compound, symmetry, method, reflectance (450 nm) [%], reflectance (550 nm) [%], reflectance (633 nm) [%], reflectance (650 nm) [%]
monoclinic Sr2Ir2Si2B, #12, DFT (r2SCAN), 37, 40, 37, 37
SrSbS3, Pnma, DFT (r2SCAN), 26, 26, 32, 32
tetragonal HfZr2AuN, #123, DFT (r2SCAN), 55, 53, 51, 50
hexagonal Sr2Au3Al6, #189, DFT (r2SCAN), 55, 50, 64, 66
monoclinic Mg3Pd7As4, #12, DFT (r2SCAN), 47, 49, 57, 57
Sc4CoRh3, P4/mmm, DFT (r2SCAN), 36, 41, 52, 54
orthorhombic Mg14ZnAl, #38, DFT (r2SCAN), 91, 90, 90, 90
La4MgGa3, P4/mmm, DFT (r2SCAN), 62, 59, 58, 58
monoclinic Y3Ir2Sn4, #12, DFT (r2SCAN), 47, 49, 49, 49
orthorhombic ZrPdAu2, #59, DFT (r2SCAN), 49, 45, 48, 49
LaY2Ga4, Immm, DFT (r2SCAN), 41, 41, 50, 51
VNiAl2, P4/mmm, DFT (r2SCAN), 52, 60, 56, 56
cubic Li2AuSb, #216, DFT (r2SCAN), 41, 41, 41, 41
Sr4Nb3MoO12, Im-3m, r2SCAN+U, 28, 26, 13, 11
trigonal AuInSb, #156, r2SCAN+rVV10, 81, 78, 78, 78
tetragonal BaPdAuGe2, #129, DFT (r2SCAN), 45, 59, 62, 61
FeB-type HfB, Pnma, DFT (r2SCAN), 42, 42, 42, 42
rhombohedral CaSc2Zn9, #166, DFT (r2SCAN), 46, 43, 59, 62
tetragonal Y2Cu4InGa3, #115, DFT (r2SCAN), 44, 45, 63, 67
orthorhombic Ca3PdSi3, #63, DFT (r2SCAN), 46, 50, 49, 50
orthorhombic BaPdSi2, #63, DFT (r2SCAN), 35, 40, 48, 49
tetragonal AgSn2GeAs4, #121, r2SCAN+rVV10, 38, 42, 39, 39
orthorhombic Ag2HgGeTe2Se2, #42, r2SCAN+rVV10, 30, 27, 33, 33
CaRuIn5, P4/mmm, DFT (r2SCAN), 60, 61, 59, 59